compound, system, theory, remark, minimum energy thermochemically required for the reaction at 0 K [eV]
the gas-phase ion-pair formation e⁻ + SnCl(NMe2) → Sn(NMe2)⁺ + Cl⁻ + e⁻, -, r²SCAN-D4//ωB97X-D3(BJ), not checked against measurements, 6.99
dissociation of an isolated SiBrI3 molecule into SiI3 and Br⁻ upon capture of a free electron, -, CCSD(T)//ωB97X-D3(BJ), not checked against measurements, 0.27
the gas-phase ion-pair formation e⁻ + ZnEt(NMe2) → Zn(NMe2)⁻ + C2H5⁺ + e⁻, -, PBE0-D3(BJ)//ωB97X-D3(BJ), not checked against measurements, 9.66
gas-phase dissociative electron attachment e⁻ + InMe2(OH2) → InMe(OH2)⁻ (as loosely held pieces) + CH3, -, CCSD(T)//ωB97X-D3(BJ), not checked against measurements, 0.87
gas-phase EI fragmentation HfFCl2 + e⁻ → [HfCl2]⁺ + F + 2e⁻, -, B2GP-PLYP-D3(BJ)//ωB97X-D3(BJ), not checked against measurements, 14.27
gas-phase dissociative electron attachment e⁻ + Nb(OEt)3 → Nb(OEt)2⁻ + OEt, -, r²SCAN-D4//ωB97X-D3(BJ), not checked against measurements; a structure keeps a stray imaginary mode, 3.55
the gas-phase ion-pair formation e⁻ + Ir(OMe)3 → Ir(OMe)2⁻ + OCH3⁺ (rearranged) + e⁻, -, ωB97M-V//ωB97X-D3(BJ), not checked against measurements, 8.08
gas-phase dissociative ionization e⁻ + IrMe3 → IrMe2 + CH3⁺ + 2 e⁻, -, r²SCAN-D4//ωB97X-D3(BJ), not checked against measurements, 12.79
electron-attachment-induced fragmentation of vapor-phase Re(O)H into ReH⁻ and neutral O, -, CCSD(T)//ωB97X-D3(BJ), "not checked against measurements; some of this molecule's thresholds have a large triples correction; includes a large, rough spin-orbit shift; a ground state's spin is unsure", 5.50
the gas-phase dissociative electron attachment e⁻ + Ti(SH) → Ti + SH⁻, -, PBE0-D3(BJ)//ωB97X-D3(BJ), not checked against measurements; a ground state's spin is unsure, 1.31
Si2H5 + Cl⁺ + 2e⁻ channel in the electron ionization of gas-phase Si2H5Cl, parent molecule: chlorodisilane, B2GP-PLYP-D3(BJ)//ωB97X-D3(BJ), not checked against measurements, 17.34
the gas-phase dissociative ionization e⁻ + AlMe2(AsH3) → AlMe(AsH3) + CH3⁺ + 2 e⁻, -, PBE0-D3(BJ)//ωB97X-D3(BJ), not checked against measurements, 12.20
gas-phase dissociative ionization e⁻ + Co(allyl)(CO)3 → Co(allyl)(CO)2⁺ + CO + 2 e⁻, -, r²SCAN-D4//ωB97X-D3(BJ), not checked against measurements; the double hybrid and the other functionals disagree, 8.56
gas-phase EI fragmentation BH3(OH2) + e⁻ → [BH2(OH2)]⁺ + H + 2e⁻, -, CCSD(T)//ωB97X-D3(BJ), not checked against measurements, 9.97
the gas-phase dissociative electron attachment e⁻ + SOBr2 → SOBr + Br⁻, -, B2GP-PLYP-D3(BJ)//ωB97X-D3(BJ), not checked against measurements, -1.66
gas-phase ion-pair formation e⁻ + Hf(OtBu)3 → Hf(OtBu)2⁺ + OtBu⁻ + e⁻, -, ωB97M-V//ωB97X-D3(BJ), not checked against measurements, 9.15
the gas-phase dissociative electron attachment e⁻ + SnHI3 → SnHI2 + I⁻, -, ωB97M-V//ωB97X-D3(BJ), not checked against measurements, -0.52
gas-phase dissociative ionization e⁻ + Al(vinyl)Cl2 → Al(vinyl)Cl⁺ + Cl + 2 e⁻, -, ωB97M-V//ωB97X-D3(BJ), not checked against measurements, 12.05
the gas-phase dissociative electron attachment e⁻ + AlH2(iBu) → AlH(iBu) + H⁻, -, B2GP-PLYP-D3(BJ)//ωB97X-D3(BJ), not checked against measurements, 2.99
gas-phase dissociative ionization e⁻ + SiCp → Si + Cp⁺ + 2 e⁻, -, r²SCAN-D4//ωB97X-D3(BJ), not checked against measurements, 11.25
gas-phase dissociative ionization e⁻ + InH(NMe3) → In(NMe3) + H⁺ + 2 e⁻, -, r²SCAN-D4//ωB97X-D3(BJ), not checked against measurements, 16.16
the gas-phase dissociative ionization e⁻ + Ta(NtBu)(NEtMe) → Ta(NEtMe)⁺ (rearranged) + NtBu + 2 e⁻, -, r²SCAN-D4//ωB97X-D3(BJ), not checked against measurements; a ground state's spin is unsure, 12.04
gas-phase dissociative electron attachment e⁻ + In(NHMe) → In⁻ + NHMe, -, PBE0-D3(BJ)//ωB97X-D3(BJ), not checked against measurements; an atom's spin-orbit lowering may be too small, 2.21
gas-phase EI fragmentation CoFCl + e⁻ → [CoF]⁺ + Cl + 2e⁻, -, CCSD(T)//ωB97X-D3(BJ), not checked against measurements, 13.01